First-principles data

We ran HSE06 on an interstitial molybdenum atom in cubic InAl₃As₄ in P4̄3m (alloy with an ordered atomic arrangement) (remark: a lower state may be missing; this method missed its lab check on levels) and found that its 300 K emission peak width (FWHM) for capture of a VBM hole by the 0 charge state is 0.24 eV. We ran r2SCAN on Al on C's site next to N on C's site in C in Fd-3m (charge -2, Cs symmetry, local vibrational mode: the only one) and found that its harmonic ¹⁴N → ¹⁵N isotope shift for the defect N atom is -25.3 1/cm. We ran PBEsol on HSE06 geometries on the complex formed by lithium at the gallium position and an oxygen vacancy in β-Ga₂O₃ in C2/m (charge +1, spin 1/2, on the Ga site with 4 O at a mean 1.84 Å and the O site with 3 Ga at a mean 1.91 Å, about C1 symmetry, nucleus: Ga with 4 O at 1.83 to 1.89 Å, 1.89 Å from the atom with the most spin) and found that its Voronoi atomic spin population ρ is -0.004 electrons. We ran PBEsol on HSE06 geometries on scandium at the hafnium position in HfZrO₄ in Pc (polar orthorhombic phase, Hf and Zr in alternate (001) planes, charge +1, spin 1, about C1 symmetry, nucleus: Zr with 7 O at 2.10 to 2.24 Å, 2.16 Å from the atom with the most spin) (remark: a lower, rearranged state exists; the isotropic part lacks core polarization) and found that its b(⁹¹Zr) (axial hf coupling, A∥ = a + 2b) is 0.22 MHz. We ran PBEsol (partly with r²SCAN force constants) + T-matrix and Boltzmann transport on bismuth at the silicon position in β-Si₃N₄ (charge state -1, off-site Bi (interstitial–vacancy-like), free-carrier scattering neglected, defect concentration 1×10²⁰ cm⁻³) (remark: the same calculation in r2SCAN missed its lab check on dopants that give free carriers; the defect's scattering is probably a little low; this method makes the pure crystal's conductivity far too high) and found that its mean phonon-defect scattering rate τ⁻¹ at a frequency of 2 THz is 66 ns⁻¹, its mean phonon-defect scattering rate τ⁻¹ at a frequency of 3 THz is 93 ns⁻¹, its mean phonon-defect scattering rate τ⁻¹ at a frequency of 4 THz is 200 ns⁻¹, its mean phonon-defect scattering rate τ⁻¹ at a frequency of 6 THz is 160 ns⁻¹, its mean phonon-defect scattering rate τ⁻¹ at a frequency of 8 THz is 210 ns⁻¹ and its mean phonon-defect scattering rate τ⁻¹ at a frequency of 12 THz is 170 ns⁻¹. When boron trapped by the oxygen vacancy in tetragonal IrO₂ in P4₂/mnm is calculated with r2SCAN (remark: not checked against measurements), the log10 of the vacancy concentration per host atom required to trap 50% of the B at 100 °C is -8.7, the log10 of the vacancy concentration per host atom required to trap 50% of the B at 400 °C is -5.1 and the log10 of the vacancy concentration per host atom required to trap 50% of the B at 800 °C is -3.4. We ran r²SCAN on HSE06 geometries on the complex formed by nitrogen at the oxygen position and an aluminum vacancy in θ-Al₂O₃ in C2/m (charge -2, spin 1, on the Al site with 4 O at a mean 1.77 Å and the O site with 3 Al at a mean 1.83 Å, about Cs symmetry, nucleus: Al with 6 O at 1.84 to 1.96 Å, part of the defect, 3.53 Å from the atom with the most spin) (remark: the isotropic part lacks core polarization) and found that its ²⁷Al isotropic hyperfine coupling constant is -0.17 MHz and its ²⁷Al dipolar hyperfine coupling b (A∥ = a_iso + 2b) is 0.45 MHz. We ran HSE06 on r²SCAN geometries on an In atom (bonded to 5 O; 3.56 Å from the defect) at an O vacancy holding one H (charge +1; as H on metal; the missing O was bonded to 3 In; nearest metals In at 1.7 Å, In at 2.0 Å, In at 3.3 Å, Zn at 3.5 Å and In at 3.6 Å) in amorphous In-Zn oxide (In:Zn = 2:1) (remark: such values missed their lab check, which had only other elements; a learned potential made the glass; includes a lasting rearrangement of the glass; the sign means little, as η is near 1) and found that its C_Q (e²qQ/h) of ¹¹⁵In is 167 MHz. When the reaction RhCl(CO)2* → RhCl(CO)* + CO* on Si-terminated MnP-type RhSi(011) (axes b < a < c) precovered with 7.6 I per nm² (in-plane cell area 1.58 nm²) is calculated with rev-vdW-DF2 (remark: this method missed its lab check on clean surfaces' barriers; the layer rearranges into a higher form than its reference, and a lower one may exist; it binds differently on the clean surface), the change in transition-state energy from the clean surface, with both energies relative to the gas is 2.79 eV. When the reaction RhCp(CO)2* + O* → Rh(CO)2* + cyclo[CH(O)CHCHCHCH]* on Rh(211) precovered with 7.9 O per nm² (1.78 nm² cell) is calculated with harmonic transition-state theory on RPBE//rev-vdW-DF2 (remark: the layer rearranges into a higher form than its reference, and a lower one may exist; an adsorbate's ring lies on the surface, and has nearly left its metal; may be too fast, as any rise to the separated fragments isn't counted), the lg(kf/s⁻¹) at 200 °C, site-normalised, unit coverages is -5.1, the lg(kf/s⁻¹) at 300 °C, site-normalised, unit coverages is -1.9 and the lg(kf/s⁻¹) at 400 °C, site-normalised, unit coverages is 0.3. When tetragonal Hf₀.₅Zr₀.₅O₂:La,V (P42/nmc, 9.38% La and 9.38% V relative to all cations) (unstressed, disorder represented by a single Hf₁₃Zr₁₃La₃V₃O₆₄ quasirandom cell) is calculated with r²SCAN+rVV10 (remark: the tetragonal cell is distorted, and is tetragonal only on average), the V effective coordination number is 4.0, the mean bond distance of V to its bonded neighbours is 1.751 angstrom, the O effective coordination number is 2.8 and the mean bond distance of O to its bonded neighbours is 2.073 angstrom. We ran r2SCAN on an O atom (bonded to 4 In; 2.82 Å from the defect) at an O vacancy with one H 2.8 Å away (charge -1; as H on metal; the missing O was bonded to 4 In; the metals nearest to the vacant site are In at 1.8 Å, In at 2.1 Å, In at 2.1 Å, In at 2.6 Å and In at 3.7 Å) in In₂O₃ in the amorphous state (remark: not checked against measurements; a learned potential made the glass; it may ionize in a larger cell; metals trap two of the electrons, and in HSE06 such forms are almost never as stable as charge +1; without the cell's charged background, about 0.2 eV higher per unit of positive charge; with the core hole its sign may differ) and found that its initial-state O 1s core-level binding energy shift relative to the O average in the defect-free film is -0.22 eV and its initial-state chemical shift of the O 1s XPS binding energy from the same atom's defect-free value is -0.04 eV. When a single Pd adatom on two layers of pseudomorphic Pd on W(110) is calculated with RPBE (remark: not checked against measurements; the added element's arrangement is assumed), the surface migration energy by the hopping mechanism, easiest direction is 0.394 eV and the activation energy for adatom exchange with a surface atom is 1.007 eV. When the gas-phase dissociative ionization e⁻ + GeMe2(NMe2) → GeMe(NMe2)⁺ + CH3 + 2 e⁻ is calculated with CCSD(T)//ωB97X-D3(BJ) (remark: not checked against measurements), the thermochemical threshold at 0 K is 9.31 eV. When the gas-phase oxygen transfer Rh(C2H4)2(acac) + N2O → RhO(C2H4)2(acac) + N2 (acac: acetylacetonate) is calculated with ωB97M-V//ωB97X-D3(BJ) (remark: this method missed its lab check on transition metals' reaction enthalpies), the enthalpy of reaction at 298 K is -30.9 kJ/mol, the reaction free energy ΔG at 100 °C and 1 bar is -42.8 kJ/mol, the reaction free energy ΔG at 200 °C and 1 bar is -46.0 kJ/mol, the reaction free energy ΔG at 300 °C and 1 bar is -49.4 kJ/mol and the reaction free energy ΔG at 400 °C and 1 bar is -52.9 kJ/mol. When an H on metal at an O vacancy holding one H (charge -1; with two electrons trapped on metals) in InGaZnO₄ in the amorphous state is calculated with r2SCAN (remark: such values missed their lab check, which had only other elements; a learned potential made the glass; most sites may ionize in a larger cell; some sites aren't minima in HSE06; some sites include a lasting rearrangement of the glass; most sites are probably less stable than at charge +1), the mean magnitude of the nuclear quadrupole coupling constant C_Q of ²H over the 9 sites bonded to 2 In is 0.063 MHz, the ²H quadrupole coupling constant magnitude C_Q averaged over the 7 sites where the ²H bonds to 1 In and 1 Ga is 0.073 MHz, the ²H quadrupole coupling constant magnitude C_Q averaged over the 13 sites where the ²H bonds to 1 In and 1 Zn is 0.057 MHz and the mean magnitude of the nuclear quadrupole coupling constant C_Q of ²H over the 7 sites bonded to 2 Zn is 0.068 MHz. We ran r²SCAN ΔSCF on r²SCAN+rVV10 geometries on an O atom (bonded to C, and to Hf of the surface; one of 3 alike) of intact adsorbed dicobalt hexacarbonyl tert-butylacetylene on hydroxylated monoclinic HfO2(-111), with 2.3 terminal OH and 2.3 bridging OH per nm² (coverage 0.76 per nm²) (remark: its lab check passed, but had no case like this; less sure, as electrons probably drifted into a level that the hole pulls down) and found that its binding energy Eb of the oxygen 1s level with respect to the vacuum level of the surface without adsorbates (calibrated to one measured line) is 539.37 eV, its ΔBE(O 1s) vs. the substrate peak is 4.17 eV and its final-state contribution to the O 1s core-level shift relative to the substrate peak is 0.65 eV. We ran r²SCAN on PBEsol geometries on lanthanum atoms randomly occupying silicon lattice sites in tetragonal LaSi₂ in I4₁/amd (9% of Si sites, equivalent to 6.2 per 100 total lattice sites) (remark: from only two cells; the lattice partly rebuilt itself on relaxing; a cell changed shape, which a film might not allow) and found that its Fermi-level DOS per atom is 0.50 states/(eV atom). When the reaction MoO2F2* → MoOF2* + O* on Mo(110) precovered with 10.7 O per nm² (1.12 nm² cell) is calculated with harmonic transition-state theory on optB88-vdW//rev-vdW-DF2 (remark: the same calculation in rev-vdW-DF2 missed its lab check on clean surfaces' barriers; the layer has a lower arrangement that the search missed; the barrier may be far too high, as the path may not begin at the reactant's lowest pose; the layer rearranges into a higher form than its reference, and a lower one may exist), the log₁₀ of the reaction probability per gas-surface collision at 300 °C, without blocking by the layer is 0.0. When the complex formed by gallium at the magnesium position and a magnesium vacancy in MgO (charge +1, spin 1, about C2v symmetry, nucleus: Mg with 6 O at 2.04 to 2.15 Å, 2.15 Å from the atom with the most spin, mean of 4 alike) is calculated with PBEsol on HSE06 geometries (remark: the isotropic part lacks core polarization), the ²⁵Mg Fermi contact term a_iso is 1.13 MHz and the ²⁵Mg axial hyperfine parameter b (A∥ = a + 2b) is -0.04 MHz. We ran optB88-vdW//rev-vdW-DF2 on the reaction ZrI* → Zr* + I* on Si-terminated ZrSi2(021) (axes c < a < b) (remark: this method puts whole depositions too far uphill) and found that its reaction energy E_rxn, non-interacting separate adsorbates is 0.52 eV. We ran ωB97X-D3(BJ) on gaseous GeH3OC(CH3)(O) and found that its dipole moment is 1.56 D. We ran r2SCAN on an O atom (bonded to 1 Ga and 3 Zn; 3.49 Å from the defect) at an O vacancy (charge +2; the missing O was bonded to 2 Ga and 2 Zn; nearest metals Ga at 2.1 Å, Zn at 2.2 Å, Zn at 2.5 Å, Ga at 2.6 Å and Ga at 3.4 Å) in amorphous InGaZnO_x (In/Ga/Zn molar ratio 1/2/1) (remark: not checked against measurements; a learned potential made the glass; without the cell's charged background, about 0.2 eV higher per unit of positive charge; with the core hole its sign may differ) and found that its initial-state O 1s core-level binding energy shift relative to the O average in the defect-free film is 0.45 eV and its initial-state chemical shift of the O 1s XPS binding energy from the same atom's defect-free value is 0.05 eV. We ran HSE06 on an O atom (bonded to 1 Si at 1.65 Å, 1 Zr at 2.07 Å and 1 Hf at 2.47 Å; 3.6 Å from the defect's centre; at the interface) at an O vacancy with added 2 H (charge +2; 0.7 Å into the amorphous SiO2 from the interface) in a stack of orthorhombic Hf0.5Zr0.5O2(100) on amorphous SiO2 (remark: one small model of the interface; the alloy is an ordered stand-in; includes a wider rearrangement of the stack) and found that its ground-state intrinsic atomic orbital (IAO) charge on the oxygen atom is -0.87 e. We ran r²SCAN+rVV10 on rescaled rev-vdW-DF2 geometries on Al in place of one Ta atom 0.9 Å below the N-terminated ε-TaN(10-11) surface (remark: the same calculation in rev-vdW-DF2 missed its lab check on pure metals) and found that its Al_Ta defect formation energy with chemical potentials from solid Al and solid Ta is 0.90 eV and its energy change on moving the impurity to this site from an equivalent site 3.3 Å below the surface is -0.88 eV. When the complex formed by magnesium at the indium position and a phosphorus vacancy in InP (charge +1, spin 1/2, about C3v symmetry, nucleus: In with 3 P at 2.52 Å, with the most spin, mean of 3 alike) is calculated with PBEsol on HSE06 geometries (remark: this charge is never the stable one), the Voronoi atomic spin population ρ is 0.181 electrons. We ran DD-PBE0 on HSE06 geometries on manganese at the yttrium position in cubic Y₂O₃ in Ia3̄ (-1 charge state, spin-5/2, at the Y site with 6 O neighbors at an average distance of 2.28 Å, near-S₆ symmetry) and found that its net unpaired spin on all manganese atoms combined is 4.72 electrons, its net unpaired spin on all oxygen atoms combined is 0.26 electrons and its net unpaired spin on all yttrium atoms combined is 0.02 electrons. When Ta on Si's site in zinc-blende SiGe in F-43m (an ordered alloy, charge 0, spin 1/2, about D2d symmetry, nucleus: Si with 4 Ge at 2.39 to 2.40 Å, 7.87 Å from the atom with the most spin, mean of 8 alike) is calculated with HSE06, the Voronoi atomic spin population ρ is 0.001 electrons. We ran ωB97M-V//ωB97X-D3(BJ) on the gas-phase protolysis Al(CH3O)2(CH3) + CH3OH → Al(CH3O)3 + CH4 (remark: this method missed its lab check on activation energies) and found that its Δ‡H at 298 K (singlet PES, referenced to separated reactants) is -9.2 kJ/mol. We ran r²SCAN+rVV10 on an individual Co adatom at the Mg(0001) B-step with triangular microfacets (remark: this method missed its lab check on metal adatoms; the adatom is metastable, as it's lower once it enters or rearranges the surface) and found that its step-foot adsorption energy, E_ads = E(slab+atom) − E(slab) − E(atom) is -3.291 eV. When an O atom (bonded to 3 In; to 4 In without the defect; 3.31 Å from the defect) at interstitial H (charge -1; as a hydroxyl; nearest metals Zn at 2.4 Å, In at 2.6 Å, In at 2.9 Å, In at 3.0 Å and In at 3.0 Å) in amorphous InZnO_x (In/Zn = 5/1) is calculated with r2SCAN (remark: not checked against measurements; a learned potential made the glass; the structure isn't a minimum in HSE06; it may ionize in a larger cell; metals trap two of the electrons, and in HSE06 such forms are almost never as stable as charge +1; includes a lasting rearrangement of the glass; without the cell's charged background, about 0.2 eV higher per unit of positive charge; with the core hole its sign may differ), the initial-state O 1s core-level binding energy shift relative to the O average in the defect-free film is -0.56 eV and the initial-state chemical shift of the O 1s XPS binding energy from the same atom's defect-free value is -0.26 eV. We ran TASK on r²SCAN geometries on GaSb (F-43m) with Te on 1.56% of the Sb sites (2.7×10²⁰ cm⁻³) (periodic array of neutral dopants, at the undoped r2SCAN+rVV10 lattice, no spin-orbit coupling) (remark: the same calculation in HSE06 missed its lab check) and found that its computed bandgap shift of the undoped host with the same number of added electrons and a uniform compensating background is -0.001 eV.